At the HSE06 on r2SCAN geometries level, an In atom (neighbours O at 2.10, 2.10, 2.11, 2.19 and 2.20 Å; nearest metal In at 3.15 Å; 2.34 Å from the defect) at an O vacancy (charge +1; the missing O was bonded to 1 In, 2 Ga and 1 Zn; nearest metals Ga at 1.9 Å, Ga at 2.1 Å, In at 2.3 Å, Zn at 2.5 Å and Ga at 2.9 Å) in amorphous InGaZnO4 of low density (4.75 g/cm³) (remark: a learned potential made the glass; this form is never the stable one in HSE06) shows a s-channel spin population in the atom's projector augmented-wave sphere of 0.007 electrons, an α minus β p-electron population in the atom's PAW sphere of 0.002 electrons and a d-orbital spin population in the atom's PAW sphere of 0.002 electrons.